Calculated properties

We ran r2SCAN+rVV10 on the band of the Ni-C stretch of C bonded to Ni and O (one mode per cell) at the reacting site after the step Ni(CO)4 → Ni(CO)3* + CO* on clean Rh(111) (cell covering 1.0 square nanometres) (remark: the product may have lower forms) and found that its average length of the stretching bonds is 1.771 angstrom and its Cartesian harmonic force constant k coupling the two atoms along their bond is 11.8 eV/Å².
When the band of the Si-O stretch of O bonded to Hf and Si (mixed with the Hf-O stretch of O bonded to Hf and Si; one mode per cell) at the reacting site after the step O-HfI3* + H2S → O-HfI2(SH)* + HI (earlier: HfI4 binds at O-H and loses I as HI) on (101) surface of α-cristobalite SiO₂ with 4.9 Q³ silanols/nm² (cell covering 1.6 square nanometres) is calculated with r2SCAN+rVV10 (remark: the product may have lower forms), the average length of the stretching bonds is 1.619 angstrom, the Cartesian harmonic force constant k coupling the two atoms along their bond is 23.0 eV/Å² and the contribution of the assigned motion to the band is 50 %.
When the band of the Si-Si stretch of SiH2 bonded to two Si (mixed with the Si-Si stretch of SiH3 bonded to Si; one mode per cell) at the reacting site after the step Si2H6(g) → Si2H5* + H* (at the two atoms of one dimer (bare Si and bare Si)) on adsorbate-free Si₀.₅Ge₀.₅(001)-2×1 (cell covering 2.5 square nanometres) is calculated with rev-vdW-DF2 (remark: the product may have lower forms), the average length of the stretching bonds is 2.347 angstrom.
We ran r2SCAN+rVV10 on the band of the symmetric C-H stretch of CH3 bonded to C (the lower in wavenumber of 2 such; one mode per cell) at the reacting site after the step ZnEt2 → ZnEt* + Et* on bare Ir(111) (1.0 nm² cell) (remark: the product may have lower forms) and found that its average length of the stretching bonds is 1.099 angstrom.
We ran r2SCAN+rVV10 on the band of the antisymmetric C-H stretch of CH3 bonded to N (the lower in wavenumber of 2 such; 9 modes per cell) at the reacting site after the step S-H* + Hf(NMe2)4 → S-Hf(NMe2)3* + HNMe2 on Ge(100)-2×1 saturated with one SH and one H per dimer (SH groups aligned on one side of the row) (cell covering 1.3 square nanometres) (remark: the product may have lower forms) and found that its average length of the stretching bonds is 1.101 angstrom and its Cartesian harmonic force constant k coupling the two atoms along their bond is 27.6 eV/Å².
We ran r2SCAN+rVV10 on the band of the Si-N stretch of NH2 bonded to Si (one mode per cell) at the reacting site after the step N-H* + N-HfCl3* → (N)2HfCl2* + HCl (earlier: HfCl4 binds at N-H and loses Cl as HCl) on β-Si₃N₄(0001) (NH₂: 6.0 nm⁻², NH: 6.0 nm⁻²) (cell covering 1.5 square nanometres) (remark: the product may have lower forms) and found that its average length of the stretching bonds is 1.699 angstrom, its Cartesian harmonic force constant k coupling the two atoms along their bond is 23.8 eV/Å² and its contribution of the assigned motion to the band is 76 %.
When the band of the Si-O stretch of O bonded to Ga and Si (one mode per cell) at the reacting site after the step O-SiH2(NHtBu)* + H2O → O-SiH2(OH)* + tBuNH2 (earlier: SiH2(NHtBu)2 binds at O-H and loses NHtBu as tBuNH2) on amorphous InGaZnO4 with 6.9 OH per nm² (1.2 nm² cell) is calculated with DFT-PBEsol (remark: one small patch, and a learned potential made the glass; the product may have lower forms), the average length of the stretching bonds is 1.621 angstrom.
When the band of the N-H stretch of NH bonded to three Mo (one mode per cell) at the reacting site after the step NH2* → NH* + H* (earlier: NH2 is adsorbed alone) on bare Mo(110) (1.1 nm² cell) is calculated with DFT-PBEsol (remark: the product may have lower forms), the average length of the stretching bonds is 1.028 angstrom.
When the band of the O-H stretch of OH bonded to two Hf (4 modes per cell) on hydroxylated (001) surface of monoclinic HfO₂ with 7.6 bridging OH groups per nm² (cell covering 1.1 square nanometres) is calculated with DFT-PBEsol, the average length of the stretching bonds is 0.971 angstrom.
We ran rev-vdW-DF2 on the band of the Al-O stretch of OH bonded to two Al (mixed with the Al-O stretch of OH bonded to two Al and Ru; one mode per cell) at the reacting site after the step O-H* + Ru(EtCp)2 → O-Ru(EtCp)* + EtCpH on OH-terminated α-Al₂O₃(0001) with 15.3 bridging OH nm⁻² (cell covering 1.4 square nanometres) (remark: the product may have lower forms) and found that its average length of the stretching bonds is 1.835 angstrom.
When the band of the symmetric Hf-Cl stretch of Cl bonded to Hf (one mode per cell) at the reacting site after the step HfCl4 → HfCl3* + Cl* on clean Co(0001) (cell covering 0.8 square nanometres) is calculated with r2SCAN+rVV10 (remark: the product may have lower forms), the average length of the stretching bonds is 2.359 angstrom and the Cartesian harmonic force constant k coupling the two atoms along their bond is 11.7 eV/Å².
When the band of the less bonded N-H stretch of hydrogen-bonded NH2 bonded to Al (one mode per cell) at the reacting site after the step N-H* + HfCl4 → N-HfCl3* + HCl on AlN(10-10), with one NH2 on each top Al and one H on each top N (0.9 nm² cell) is calculated with HSE06-D3(BJ) (remark: the product may have lower forms), the average length of the stretching bonds is 1.008 angstrom.
We ran DFT-PBEsol on the band of the symmetric Ti-O stretch of OH bonded to three Ti (mixed with the Ti-O stretch of O bonded to three Ti; the higher in wavenumber of 2 such; 3 modes per cell) on TiN(111) with one monolayer of O continuing the lattice at the next N sites, every third O carrying H (cell covering 0.9 square nanometres) (remark: an idealized termination) and found that its average length of the stretching bonds is 2.129 angstrom.
We ran rev-vdW-DF2 on the band of the C-O stretch of O bonded to C and Ir (mixed with the C-C stretch of CH bonded to two C; the higher in wavenumber of 2 such; 2 modes per cell) at the reacting site after the step Si-H* + Ir(acac)3 → Si-Ir(acac)2* + Hacac on Si(100)-(2×1), with one H on each dimer atom (1.2 nm² cell) (remark: the product may have lower forms) and found that its average length of the stretching bonds is 1.291 angstrom.
When the band of the C-H stretch of CH3 bonded to N (the 5th highest in wavenumber of 7 such; 2 modes per cell) at the reacting site after the step Ta(NMe2)5 → Ta(NMe2)4* + NMe2* on clean Ru(0001) (cell covering 1.0 square nanometres) is calculated with r2SCAN+rVV10 (remark: the product may have lower forms), the average length of the stretching bonds is 1.104 angstrom and the Cartesian harmonic force constant k coupling the two atoms along their bond is 26.7 eV/Å².